| Crystal | Symmetry | Case | Method | Remark | Result |
|---|---|---|---|---|---|
| AlAgPtPd | I4/mmm | on the lattice of PdPtAgGa | r2SCAN | - | minimum optical phonon frequency ω_min at the Γ point (imaginary modes negative) 82.66 cm^-1 |
| AgPtW | P4/nmm | -2.4% biaxial strain in the (001) plane | r2SCAN | - | minimum optical phonon frequency ω_min at the Γ point (imaginary modes negative) 43.73 cm^-1 |
| CuCo2Hf | P4/mmm | - | BEEF-vdW | - | minimum optical phonon frequency ω_min at the Γ point (imaginary modes negative) 138.5 cm^-1 |
| TiVGe | I4/mmm | - | PBEsol | - | minimum optical phonon frequency ω_min at the Γ point (imaginary modes negative) 132.5 cm^-1 |
| KLiAgVTe4 | I-4 | - | PBEsol | - | minimum optical phonon frequency ω_min at the Γ point (imaginary modes negative) 22.92 cm^-1 |
| rock-salt ScSe | Fm-3m | +1.5% biaxial strain in the (110) plane | HSE06 | - | minimum optical phonon frequency ω_min at the Γ point (imaginary modes negative) 222.7 cm^-1 |
| TiAs2S6 | R3 | -1.5% biaxial strain in the (0001) plane | HSE06+D3 | - | minimum optical phonon frequency ω_min at the Γ point (imaginary modes negative) 96.27 cm^-1 |
| zinc-blende CdSe | F-43m | +3% uniaxial strain along [110], other dimensions held | LDA | - | minimum optical phonon frequency ω_min at the Γ point (imaginary modes negative) 166.6 cm^-1 |
| MgZr6Sn | P-6m2 | - | PBEsol | - | minimum optical phonon frequency ω_min at the Γ point (imaginary modes negative) 87.92 cm^-1 |
| Zn2Ba2AsSbF2 | P4mm | - | r2SCAN | doubtful | minimum optical phonon frequency ω_min at the Γ point (imaginary modes negative) -52.36 cm^-1 |
| Sn7Sb | I-42m | - | LDA | - | minimum optical phonon frequency ω_min at the Γ point (imaginary modes negative) 33.46 cm^-1 |
| ScLuTe2BrCl | Pmm2 | +3% biaxial strain in the (001) plane | r2SCAN+D3(BJ) | - | minimum optical phonon frequency ω_min at the Γ point (imaginary modes negative) 52.51 cm^-1 |
| CaSrNI | P-3m1 | - | PET-MAD-S 1.6 (machine-learned potential) | - | minimum optical phonon frequency ω_min at the Γ point (imaginary modes negative) 50.54 cm^-1; mean κ_lat (T = 300 K) 2.841 W/(m·K); κL (⊥ c, 300 K) 3.421 W/(m·K); c-axis lattice thermal conductivity at 300 K 1.681 W/(m·K); directionally averaged lattice thermal conductivity at 300 K without isotope scattering 2.845 W/(m·K) |
| Cd3Mg2S5 | R3m | +1.5% biaxial strain in the (0001) plane, other dimensions held | r2SCAN | - | minimum optical phonon frequency ω_min at the Γ point (imaginary modes negative) 32.87 cm^-1; average electronic part of the relative permittivity 4.718; directionally averaged long-wavelength refractive index 2.172; optical birefringence (extraordinary minus ordinary) -0.027 |
| CoMn | Cmmm | - | MEAM (force field) | not the ground state | minimum optical phonon frequency ω_min at the Γ point (imaginary modes negative) 144.0 cm^-1 |
| ZnSr2S2F2 | P-4m2 | - | HSE06 | - | minimum optical phonon frequency ω_min at the Γ point (imaginary modes negative) 84.68 cm^-1 |